According to r²SCAN, the rearranged defect that replaces one Al with N in Pt-Al compound PtAl (space group P2_13) (remark: not checked against measurements) has a formation energy relative to that of interstitial N next to a vacancy of Al of -0.37 eV.